Computed values

Q: What does WC give for the lanthanum lutetium yttrium oxide LaLuY₂O₆ (space group Pm, No. 6) (-3% [010] uniaxial strain, lateral dimensions fixed)?
A: The hole mass (harmonic mean over directions) is 1.028 m_e.

Q: What does PET-MAD-S 1.6 (machine-learned potential) give for Na₆PBi (space group P6̄m2, No. 187)?
A: The shear modulus (Hill average) is 10.20 GPa, the Young's modulus (Hill average) is 26.41 GPa, the elastic constant C11 is 40.50 GPa, the elastic constant C12 is 22.01 GPa, the elastic constant C13 is 3.75 GPa and the elastic constant C33 is 53.24 GPa.

Measurements on Ge3N4 (P63/m) find a bulk modulus of 218 GPa (β).
Q: What does PET-MAD-S 1.6 (machine-learned potential) give for beta-Ge₃N₄?
A: The bulk modulus is 191 GPa.

Task: estimate the WC result for PbCdS2 (space group P3m1).
Answer: computed band gap 1.15 eV

Q: What does PBE+D3(BJ) give for CdSSe4 (space group Pmn21)?
A: The electron effective mass is 0.89 electron masses.

Task: estimate the LDA result for Rh4PAs (space group R-3m) (remark: doubtful: it includes the strain energy of another functional's geometry).
Answer: formation energy -0.59 eV per atom

Task: estimate the GGA-PBEsol result for ordered CoNiSi₀.₅Ge₁.₅ (space group Pm, No. 6).
Answer: lattice constant a 5.246 Å, lattice constant b 3.302 Å, lattice constant c 5.828 Å, density 7.915 g/cm³, mean distance to the nearest neighbour 2.299 Å and β of the conventional cell 90.12 °

Task: estimate the GGA-PBE result for an atomically thin sheet of ordered As₂S₁.₅Se₁.₅ (remark: doubtful).
Answer: electron affinity 4.71 eV

Q: What does HSE06@PBE give for Bi₂S₂Te (space group I4₁md, No. 109)?
A: The computed band gap is 1.75 eV.

Q: What does GGA-PBEsol give for BiPSe₄ (space group Cmcm, No. 63)?
A: The computed smallest direct gap is 0.191 eV.

Q: What does MACE-MPA-0 (machine-learned potential) give for RuNi₃GeSi₃ (space group R3, No. 146)?
A: The shear modulus (Hill average) is 66.65 GPa, the Young's modulus (Hill average) is 178.0 GPa, the elastic constant C11 is 265.8 GPa, the elastic constant C12 is 126.7 GPa, the elastic constant C13 is 143.7 GPa and the elastic constant C33 is 265.5 GPa.

Task: estimate the GGA-PBEsol result for ordered In₀.₅Ga₁.₅O₃ (space group Cm, No. 8) (remark: doubtful).
Answer: lattice constant a 11.46 Å and lattice constant c 6.750 Å

Task: estimate the HSE06@PBE result for Ga₆TeSe₂S₃ (space group Cm, No. 8).
Answer: computed band gap 1.68 eV

Q: What does GGA-PBE give for Zn₂As₃I (space group C2/c, No. 15)?
A: The hole mass (harmonic mean over directions) is 0.471 m_e.

Q: What does AM05 give for BC₂N (space group Pmm2, No. 25)?
A: The volume is 5.8 Å³ per atom.

In experiments on unstrained FeSn2 (C16 (CuAl2 type), I4/mcm), the ordered moment is 1.64 μB (for Fe, 5 K).
Q: What does GGA-PBE give for the Fe-Sn compound FeSn₂ (space group Fmmm, No. 69) (-2% [001] uniaxial strain)?
A: The density of states within about 0.4 eV of the Fermi level is 0.522 states/eV per atom, the largest spin moment on one atom is 1.834 μB, the energy relative to the unstrained cell is 4.207 meV/atom and the uniaxial stress, positive in tension is -3.628 GPa.